First-principles data

crystal & system & functional & remark & adsorption energy E$_{ads}$ prior to reaction, with negative values for exothermic adsorption [eV] & ΔE from the separated reactants to the product [eV] \\
\hline
Si(111) with every top Si atom bearing a single F & etch step F2(g) → F (on a further Si) + F (on its neighbour Si and a further Si), with the surface's Si-Si parted (the first reaction of F2 near the Si-Si back bond of (*Si)3SiF), 1.15 nm^2 surface supercell & r2SCAN+rVV10 & not checked against measurements & -0.12 & -5.71 \\